{"compound": "Ni3PtN (100) surface", "space_group": "No. 221", "method": "r2SCAN meta-GGA", "adsorption energy of whole CO2 in r2SCAN [eV]": -0.97}
{"compound": "Li2Pd4GeSi (112) surface", "space_group": "No. 123", "method": "r2SCAN meta-GGA", "adsorption energy of whole CO2 in r2SCAN [eV]": -0.53}
{"compound": "NaRhSn (101) surface", "space_group": "No. 62", "method": "r2SCAN meta-GGA", "adsorption energy of whole CO2 in r2SCAN [eV]": -1.57}
{"compound": "SrSnBi2 (111) surface", "space_group": "No. 123", "method": "r2SCAN meta-GGA", "adsorption energy of whole CO2 in r2SCAN [eV]": -0.32}
{"compound": "PdCu3N (100) surface", "space_group": "No. 221", "method": "r2SCAN meta-GGA", "adsorption energy of whole CO2 in r2SCAN [eV]": -0.64}
{"compound": "Ni4H3 (112) surface", "space_group": "No. 139", "method": "r2SCAN meta-GGA", "adsorption energy of whole CO2 in r2SCAN [eV]": -0.17}